Calculated properties

According to HISS+SOC, a (10-10)-oriented surface of Mg3Y3Pt2Al in P-62m (19.3 Å thick film) has a workfunction of 3.17 eV. According to optPBE-vdW, an arsenic dopant on a sulfur site (site 3 of 4) in a sheet of Sn3GeS4Se4 (substitution level 1/12) has a workfunction of 6.18 eV. According to DFT (PBEsol), a (010)-oriented surface of Ti2Se3 in P21/m (7.0 Å thick film) has a workfunction of 4.92 eV. At the DFT-LDA level, a (100)-oriented surface of MgSc2Sn2 in P4/mbm (3.7 Å thick film) shows a workfunction of 3.91 eV. According to DFT (r2SCAN), a (110) film of Sr2MgZn (about 8 Å thick, with Ga for the outermost Mg) has a workfunction of 2.86 eV. According to DFT (PBEsol), a (11-20)-oriented surface of MgY2S3 in P-3m1 (7.6 Å thick film) has a workfunction of 2.77 eV. According to DFT (r2SCAN), a (001)-oriented surface of CaGa2Al in Pnma (11.2 Å thick film) has a workfunction of 3.73 eV. At the DFT (r2SCAN) level, a film, in (100) orientation, of Sr2Pd2Ga (~10 Å thick, indexed on the ordered crystal's axes, outermost Sr replaced by Ba) shows a workfunction of 2.08 eV. According to DFT (PBEsol), a film, in (101) orientation, of Nb2Cu (t ≈ 8 Å, outermost Cu atoms replaced with Ag) has a workfunction of 4.31 eV. According to r²SCAN+SOC, a (10-10)-oriented surface of Ba2Pt4InSn in P-3m1 (12.0 Å thick film) has a workfunction of 3.52 eV. At the DFT (r2SCAN) level, a (100)-oriented surface of MgMo2Si2 in P4/mbm (13.2 Å thick film) shows a workfunction of 4.29 eV. According to DFT (r2SCAN), a (11-20)-oriented surface of In5Te2SeS2 in R-3m (8.3 Å thick film) has a workfunction of 4.36 eV.